Simulation summary

According to GGA-PBEsol, Pca2_1 Hf₀.₅Zr₀.₅O₂:(La,Ge) with 6.25% La and 3.12% Ge on the cation sublattice and 1.56% charge-compensating V_O on the O sublattice (stress-free, one SQS (Zr₁₅Hf₁₄La₂GeO₆₃), homogeneous switching, polar layers become spacers and spacers become polar) (remark: not checked against measurements; includes an atom's hop to another site) has a ferroelectric switching energy barrier of 31.7 meV per formula unit, a total energy change on polarization reversal with the dopant configuration frozen of -4.8 meV per formula unit and a spontaneous polarization Ps (half the switched charge along c) of 48.5 μC cm⁻².
According to r²SCAN, the polar Pca2₁ phase of Hf₀.₅Zr₀.₅O₂ with 6.25 cat.% Sc and compensating vacancies on 1.56% of O sites (Hf₁₅Zr₁₅Sc₂O₆₃ SQS (one configuration), (111) film strained biaxially by +2%, collective polarization reversal with role reversal of polar and spacer layers) (remark: not checked against measurements) has a ferroelectric switching energy barrier of 31.3 meV per formula unit, a total energy change on polarization reversal with the dopant configuration frozen of 3.2 meV per formula unit and a spontaneous polarization Ps (half the switched charge along c) of 42.2 μC cm⁻².
At the HSE06 on r2SCAN+rVV10 geometries level, titanium-doped wurtzite Al₀.₆₇Sc₀.₃₃N (12.5% of the cation sites) with 4.17% compensating cation vacancies (fully relaxed, one Al₂₄Sc₁₆Ti₆N₄₈ SQS, uniform switching through the layered hexagonal (P6_3/mmc) structure) (remark: not checked against measurements) shows a ferroelectric switching energy barrier of 16.3 meV per formula unit.
According to r²SCAN, indium-doped wurtzite Al₀.₆₇Sc₀.₃₃N (16.7% of cation sites) (σ = 0, Al₂₄Sc₁₆In₈N₄₈ SQS (one configuration), lowest path found for P reversal of 48 f.u., no constraint on the path) (remark: not checked against measurements) has a ferroelectric switching energy barrier of 73.3 meV per formula unit.
According to r²SCAN, lanthanum-doped wurtzite Al₀.₆₇Sc₀.₃₃N (8.33% of cation sites) ((0001) thin film, -1% epitaxial strain, one Al₂₈Sc₁₆La₄N₄₈ SQS supercell, lowest unconstrained path found for ferroelectric switching of 48 f.u.) (remark: not checked against measurements) has a ferroelectric switching energy barrier of 57.4 meV per formula unit.
At the DFT-LDA level, orthorhombic Pca2₁ HfO₂ ((011) film at +3% in-plane biaxial strain, single-domain switching via the tetragonal structure) (remark: not checked against measurements; the tetragonal structure is distorted) shows a ferroelectric switching energy barrier of 67.6 meV per formula unit and a spontaneous polarization Ps (half the switched charge along c) of 49.1 μC cm⁻².
At the DFT-LDA level, wurtzite GaN with In on 33.3% of the cation sites ((0001) film at +1% biaxial strain, one quasi-random Ga32In16N48 cell, lowest unconstrained path found for polarization reversal in 48 formula units) (remark: not checked against measurements) shows a ferroelectric switching energy barrier of 104.7 meV per formula unit.
At the r2SCAN+rVV10 level, indium-doped wurtzite Ga₀.₇₅Sc₀.₂₅N (2.08% of cation sites) (σ = 0, Ga₃₅Sc₁₂InN₄₈ SQS (one configuration), lowest path found for P reversal of 48 f.u., no constraint on the path) (remark: not checked against measurements) shows a ferroelectric switching energy barrier of 94.7 meV per formula unit.
At the r²SCAN level, Pca2_1 HfO₂:(Y,Si) with 6.25% Y and 3.12% Si on the cation sublattice and 1.56% charge-compensating V_O on the O sublattice (σ = 0, Hf₂₉Y₂SiO₆₃ SQS (one configuration), homogeneous P reversal through Pbcm, O anions traversing the metal planes) (remark: not checked against measurements) shows a ferroelectric switching energy barrier of 164.1 meV per formula unit, a total energy change on polarization reversal with the dopant configuration frozen of 9.9 meV per formula unit and a spontaneous polarization Ps (half the switched charge along c) of 71.7 μC cm⁻².
According to r2SCAN+rVV10, polar orthorhombic (Pca21) ZrO₂ with Ti on 25% of the cation sites (σ = 0, Zr₂₄Ti₈O₆₄ SQS (one configuration), homogeneous P reversal through Pbcm, O anions traversing the metal planes) (remark: not checked against measurements) has a ferroelectric switching energy barrier of 91.7 meV per formula unit, a total energy change on polarization reversal with the dopant configuration frozen of -1.7 meV per formula unit and a spontaneous polarization Ps (half the switched charge along c) of 79.2 μC cm⁻².
According to r2SCAN+rVV10, the polar Pca2₁ phase of HfO₂ with 6.25 cat.% Al and compensating vacancies on 1.56% of O sites ((111) thin film, +1% epitaxial strain, one Hf₃₀Al₂O₆₃ SQS supercell, lowest unconstrained path found for ferroelectric switching of 32 f.u.) (remark: not checked against measurements) has a ferroelectric switching energy barrier of 45.2 meV per formula unit.
According to r2SCAN+rVV10, the polar Pca2₁ phase of ZrO₂ with 6.25 cat.% Sr and compensating vacancies on 3.12% of O sites (σ = 0, Zr₃₀Sr₂O₆₂ SQS (one configuration), homogeneous P reversal through Pbcm, O anions traversing the metal planes) (remark: not checked against measurements) has a ferroelectric switching energy barrier of 117.9 meV per formula unit, a total energy change on polarization reversal with the dopant configuration frozen of 0.1 meV per formula unit and a spontaneous polarization Ps (half the switched charge along c) of 62.3 μC cm⁻².